Calculated properties

crystal & system & method & remark & Rh Bader charge (ground state) [e] & final-state Bader charge of Rh, including the core-hole charge [e] \\
\hline
clean Rh(111) & surface Rh atom (bonded to 9 Rh, and to O of the adsorbate; 0.1 Å above the adsorbate-free surface's top heavy atom) beside the adsorbed product of the step MoO2Cl* → MoO2* + Cl* (earlier: MoO2Cl2 dissociates at its bond to Cl), adsorbate coverage of 1.01 per nm² & r²SCAN on r²SCAN+rVV10 geometries & the product may have lower forms & 0.16 & 0.02 \\